Simulation summary

gaseous SiF2 was studied in ωB97M-V//PBE0-D3(BJ), where its ground-state multiplicity equals 1.
gaseous ReF was studied in ωB97M-V//PBE0-D3(BJ) (remark: a ground state's spin is unsure), where its ground-state multiplicity equals 5.
gaseous ZrMeCl (name: chloro(methyl)zirconium) was studied in ωB97M-V//ωB97X-D3(BJ) (remark: a ground state's spin is unsure), where its ground-state spin multiplicity (2S + 1) equals 3.
gaseous Co(CH2CHCH2)(CO)3 was studied in ωB97M-V//PBE0-D3(BJ), where its ground-state multiplicity equals 1.
Within ωB97M-V//ωB97X-D3(BJ), gaseous ReH (name: rhenium monohydride) is found to have a ground-state spin multiplicity (2S + 1) of 5.
Within ωB97M-V//PBE0-D3(BJ), gaseous CoO is found to have a ground-state multiplicity of 4.
gaseous Nb(NtBu)H⁺ (cation of: (tert-butylimido)hydridoniobium) was studied in ωB97M-V//ωB97X-D3(BJ), where its ground-state spin multiplicity (2S + 1) equals 2.
gaseous AlH(NHtBu)⁻ (anion of: (tert-butylamido)hydridoaluminium) was studied in ωB97M-V//ωB97X-D3(BJ), where its ground-state spin multiplicity (2S + 1) equals 1.
gaseous WF2Cl2 (name: dichlorodifluorotungsten) was studied in ωB97M-V//ωB97X-D3(BJ), where its ground-state spin multiplicity (2S + 1) equals 3.
gaseous Mo(O)EtCl (name: chloro(ethyl)oxomolybdenum) was studied in ωB97M-V//ωB97X-D3(BJ) (remark: a ground state's spin is unsure), where its ground-state spin multiplicity (2S + 1) equals 1.
gaseous IrMe(CO)⁻ (anion of: carbonyl(methyl)iridium) was studied in ωB97M-V//ωB97X-D3(BJ), where its ground-state spin multiplicity (2S + 1) equals 2.
Within ωB97M-V//ωB97X-D3(BJ), gaseous Ir(chd)⁻ (anion of: (1,3-cyclohexadiene)iridium) is found to have a ground-state spin multiplicity (2S + 1) of 3.
gaseous RhO(OH)2⁺ (cation of: dihydroxooxorhodium) was studied in ωB97M-V//ωB97X-D3(BJ) (remark: a ground state's spin is unsure), where its ground-state spin multiplicity (2S + 1) equals 3.
gaseous MnCl was studied in ωB97M-V//PBE0-D3(BJ), where its ground-state multiplicity equals 7.
gaseous Ru(guan)2 (guan: N,N'-diisopropyl-2-dimethylamidoguanidinato) was studied in ωB97M-V//PBE0-D3(BJ), where its ground-state multiplicity equals 3.
Within ωB97M-V//ωB97X-D3(BJ), gaseous MoCl4(OtBu)⁺ (rearranged, cation of: (tert-butoxo)tetrachloromolybdenum) is found to have a ground-state spin multiplicity (2S + 1) of 1.
gaseous PtOCl⁺ (cation of: chlorooxoplatinum) was studied in ωB97M-V//ωB97X-D3(BJ), where its ground-state spin multiplicity (2S + 1) equals 3.
Within ωB97M-V//ωB97X-D3(BJ), gaseous AlH(nBu)⁻ (anion of: butylhydridoaluminium) is found to have a ground-state spin multiplicity (2S + 1) of 1.
Within ωB97M-V//ωB97X-D3(BJ), gaseous MoCl3(NMe2)⁺ (cation of: trichloro(dimethylamido)molybdenum) is found to have a ground-state spin multiplicity (2S + 1) of 2.
Within ωB97M-V//ωB97X-D3(BJ), gaseous SiPhF2⁻ (anion of: difluoro(phenyl)silicon) is found to have a ground-state spin multiplicity (2S + 1) of 1.
gaseous Co(SiCl3)(CO)4 was studied in ωB97M-V//PBE0-D3(BJ), where its ground-state multiplicity equals 1.
Within ωB97M-V//PBE0-D3(BJ), gaseous AlCl2 is found to have a ground-state multiplicity of 2.
gaseous Co2(CO)8 was studied in ωB97M-V//PBE0-D3(BJ), where its ground-state multiplicity equals 1.
gaseous Ti(NMe2) (name: (dimethylamido)titanium) was studied in ωB97M-V//ωB97X-D3(BJ) (remark: a ground state's spin is unsure), where its ground-state spin multiplicity (2S + 1) equals 4.